First-principles data

Formula & Symmetry & Case & Functional & Result \\
\hline
CdInAsS & R3m & S vacancy, in the growth limit that most favours this defect & r2SCAN+rVV10 with HSE06 band edges & E$_f$(q = +2, E$_F$ = E$_{VBM}$) 0.80 eV; E$_f$(q = +1, E$_F$ = E$_{VBM}$) 1.35 eV; E$_f$(q = 0, E$_F$ = E$_{VBM}$) 1.30 eV; E$_f$(q = -1, E$_F$ = E$_{VBM}$) 2.61 eV; E$_f$(q = -2, E$_F$ = E$_{VBM}$) 3.92 eV \\
Sr$_6$CaHf(BO$_3$)$_6$ & R$\bar{3}$ & H interstitial, in the growth limit that most favours this defect & r2SCAN with HSE06 band edges & E$_f$(q = +1, E$_F$ = E$_{VBM}$) -1.67 eV; E$_f$(q = -1, E$_F$ = E$_{VBM}$) 5.74 eV \\